Calculated properties

With r2SCAN meta-GGA, we obtain for a Ga atom (bonded to 4 O; 3.92 Å from the defect) at an O vacancy holding one H (charge +1; as H on metal; the missing O was bonded to 1 In, 1 Ga and 1 Zn; nearest metals Zn at 1.8 Å, Ga at 2.2 Å, In at 2.2 Å, Ga at 3.2 Å and Zn at 3.7 Å) in amorphous InGaZnO4 of low density (4.75 g/cm³) (remark: not checked against measurements; a learned potential made the glass; without the cell's charged background, about 0.2 eV higher per unit of positive charge; with the core hole its sign may differ) an initial-state Ga 1s binding energy relative to the average for gallium in the defect-free film of 0.44 eV and a Ga 1s binding energy shift in the initial-state approximation, relative to the same atom without the defect of 0.15 eV.

With r2SCAN+rVV10, we obtain for monoclinic HfO2 of space group P21/c doped with Y (12.5% of cation sites) and Ti (6.25% of cation sites), compensated by vacancies on 3.12% of O sites (stress-free, one quasi-random Hf26Y4Ti2O62 cell) an effective coordination number of Y of 6.4, a mean interatomic distance from Y to its bonded neighbors of 2.247 angstrom, an effective coordination number of Hf of 6.6, a mean interatomic distance from Hf to its bonded neighbors of 2.123 angstrom, an effective coordination number of Ti of 5.3 and a mean interatomic distance from Ti to its bonded neighbors of 1.957 angstrom.

With LAK on r2SCAN geometries, we obtain for a Ga atom (neighbours O at 1.83, 1.83, 1.91 and 1.92 Å; H at 1.95 Å; nearest metal Ga at 3.04 Å; 1.95 Å from the defect) at interstitial H (charge 0; as H on metal; nearest metals In at 1.9 Å, Ga at 2.0 Å, Zn at 2.4 Å, In at 3.5 Å and Zn at 3.6 Å) in amorphous oxide with a metal composition of In:Ga:Zn = 3:1:1 (remark: a learned potential made the glass; the structure isn't a minimum in HSE06; this form is never the stable one in HSE06) a l = 0 component of the spin population in the atom's PAW augmentation sphere of -0.007 electrons, a l = 1 projected spin population in the atom's PAW augmentation sphere of -0.001 electrons and a d spin density integrated over the atom's PAW sphere of 0.017 electrons.

With RPBE, we obtain for the Σ3 (111)[1-10] symmetric tilt grain boundary in fcc Al (remark: not checked against measurements) a work of separation, W_sep of 1.47 J m-2.

Calculations on the reaction dmpd* + O* → CH3C(CH2)CC(CH2)CH3* + OH* on Ru(10-11) (dmpd: 2,4-dimethylpentadienyl) with harmonic transition-state theory on optB88-vdW//rev-vdW-DF2 (remark: the same calculation in rev-vdW-DF2 missed its lab check on barriers) yield a base-10 logarithm of the per-site forward rate constant in s⁻¹ at 200 °C and unit coverages of -0.4, a base-10 logarithm of the per-site forward rate constant in s⁻¹ at 300 °C and unit coverages of 2.0, a base-10 logarithm of the per-site forward rate constant in s⁻¹ at 400 °C and unit coverages of 3.7 and a lg(k_rev/s⁻¹) at 300 °C, site-normalised, unit coverages of 2.6.

Calculations on the point defect Pb_Zn in zinc(II) oxide (charge 0) with r2SCAN meta-GGA (remark: such values missed their lab check, which had only other elements) yield a Zn 2p binding-energy shift from the defect-free crystal in the initial-state approximation (average of 9 atoms 3.3 Å from the defect center) of 0.10 eV and a Zn 2p XPS binding energy shift from the pristine host (initial-state approximation, one atom 3.4 Å away from the defect center) of 0.06 eV.

Calculations on wurtzite Al0.75Sc0.25N alloyed with Hf at 4.17% of the metal sites and C at 4.17% of the non-metal sites (stress-free, one quasi-random Al34Sc12Hf2C2N46 cell) with DFT (PBEsol) yield a √(C33^D/ρ) of 8.27 km/s.

Calculations on tetragonal-phase MoSi2(110) / TiN(111) (N-terminated) coincidence interface containing interstitial C (one solute atom per 0.71 nm², matched at 4:9 surface cells, rotated by 0.1°, TiN strained by 0.9% and 0.6%) with r2SCAN meta-GGA (remark: not checked against measurements; an idealized interface, with no sites tried inside the TiN; the fracture surfaces are metastable) yield a fracture-surface segregation energy of an interstitial solute relative to bulk MoSi2, solute on the MoSi2 side (negative if bound) of -4.44 eV.

Calculations on a short-circuited ZrB2(0001)/Al0.75Sc0.25N(0001)/ZrB2(0001) capacitor with a wurtzite film and Zr-terminated electrodes (8 cation planes thick, ordered alloy with zigzag chains of the rarer cation, AlB2-type ZrB2 strained to fit the film, abrupt single-domain model) with r2SCAN+rVV10 (remark: not checked against measurements; carriers spilled into the film in r2SCAN+rVV10, so barriers and fields reflect a pinned band edge, not the interface) yield an out-of-plane electric field in the film (negative when opposite to the polarization) of 11.3 MV/cm.

With optB86b-vdW, we obtain for a 7-layer stack of BN in Ab Bc Ca Ab Bc Ca Ab stacking (sites lettered from the bottom, anions in capitals) (remark: not checked against measurements) a V_2 − V_1 (mean electrostatic potential at each layer's atoms, layers numbered from the bottom) of 163.3 mV, a V_3 − V_2 (mean electrostatic potential at each layer's atoms, layers numbered from the bottom) of 147.8 mV, a V_4 − V_3 (mean electrostatic potential at each layer's atoms, layers numbered from the bottom) of 147.0 mV, a V_5 − V_4 (mean electrostatic potential at each layer's atoms, layers numbered from the bottom) of 146.7 mV, a V_6 − V_5 (mean electrostatic potential at each layer's atoms, layers numbered from the bottom) of 145.2 mV and a V_7 − V_6 (mean electrostatic potential at each layer's atoms, layers numbered from the bottom) of 117.9 mV.

Calculations on the gas-phase dissociative ionization e⁻ + Ru(allyl)2(CO) → Ru(allyl)(CO) + allyl⁺ + 2 e⁻ with ωB97M-V//ωB97X-D3(BJ) (remark: not checked against measurements) yield a thermochemical threshold at 0 K of 10.79 eV.

Calculations on CH3CH(CH3)NCHC on the Si-terminated (111) surface of CoSi2 with RPBE//rev-vdW-DF2 (remark: the same calculation in rev-vdW-DF2 missed its lab check) yield an E_form (ref. CH4(g), NH3(g), H2(g)) of 6.27 eV.